First-principles data

Within B3LYP-D4/C-PCM with no outer waters, [Sn(HO2)2(OH)2(H2O)2] dissolved in water (octahedral, singlet, ligand bound by 2 O, protonated at O ×2; ligand, in any protonation state: peroxide) is found to have a distance between tin and the coordinating oxygen of the ligand of 2.092 Å, a Sn–OH distance of 2.010 Å, a distance from Sn to the nearest coordinated water oxygen of 2.261 Å and a d_max(Sn–OH2) of 2.274 Å.